Simulation summary

PBEsol on HSE06 geometries predicts that a vacancy of O in wurtzite ZnO (P63mc) (charge +1, spin 1/2, about C3v symmetry, nucleus: Zn with 3 O at 1.93 to 1.94 Å, with the most spin, mean of 3 alike) (remark: this charge is never the stable one) has a ⁶⁷Zn quadrupolar coupling constant CQ of 45.0 MHz and a spin density integrated over the atom's Voronoi cell of 0.128 electrons.